PBEsol+DMFT predicts that Sc4VP5 in Immm has a largest paramagnetic-state d-shell local moment at long times of 1.697 Bohr magnetons, a largest instantaneous d-shell magnetic moment of 2.348 Bohr magnetons and a mass enhancement factor of 2.637.
PBEsol+DMFT predicts that TaMoFe4 in #164 (+2.4% biaxial strain parallel to (0001)) has a largest paramagnetic-state d-shell local moment at long times of 0.598 Bohr magnetons, a largest instantaneous d-shell magnetic moment of 1.909 Bohr magnetons and a mass enhancement factor of 1.630.
PBEsol+DMFT gives Mn2S3 in #167 (at p = 4.5 GPa) a largest paramagnetic-state d-shell local moment at long times of 1.703 Bohr magnetons, a largest instantaneous d-shell magnetic moment of 2.433 Bohr magnetons and a mass enhancement factor of 3.579.
PBEsol+DMFT predicts that NiPdPb2O8 in Imm2 (on the lattice of NiPdSn2O8) has a largest paramagnetic-state d-shell local moment at long times of 0.045 Bohr magnetons and a largest instantaneous d-shell magnetic moment of 1.189 Bohr magnetons.
PBEsol+DMFT gives Rb2MnI6 in #225 a largest paramagnetic-state d-shell local moment at long times of 3.778 Bohr magnetons and a largest instantaneous d-shell magnetic moment of 3.942 Bohr magnetons.
PBEsol+DMFT gives Ni2AgS4 in #227 a largest paramagnetic-state d-shell local moment at long times of 0.196 Bohr magnetons, a largest instantaneous d-shell magnetic moment of 1.137 Bohr magnetons and a mass enhancement factor of 1.241.
PBEsol+DMFT predicts that CoCu2 in #164 ((0001)-plane biaxial strain: +3%, cell clamped out of plane) has a largest paramagnetic-state d-shell local moment at long times of 1.034 Bohr magnetons, a largest instantaneous d-shell magnetic moment of 1.674 Bohr magnetons and a mass enhancement factor of 2.903.
PBEsol+DMFT predicts that orthorhombic perovskite SrRuO3 has a largest paramagnetic-state d-shell local moment at long times of 1.207 Bohr magnetons, a largest instantaneous d-shell magnetic moment of 1.855 Bohr magnetons and a mass enhancement factor of 2.560.